When Sn3Zr5S (#193) is calculated with r2SCAN meta-GGA, the Zr 4d orbital occupancy per atom is 3.1, the barycentre of the filled part of the Zr 4d band referenced to the Fermi energy is -2.18 eV, the Sn 5s orbital occupancy per atom is 1.3, the barycentre of the filled part of the Sn 5s band referenced to the Fermi energy is -8.03 eV, the Sn 5p orbital occupancy per atom is 3.0 and the barycentre of the filled part of the Sn 5p band referenced to the Fermi energy is -2.81 eV.
We ran r2SCAN + spin-orbit coupling on Ti5Ba6OS15 (#20) and found that its band gap Eg including spin-orbit coupling (r2SCAN) is 0.92 eV.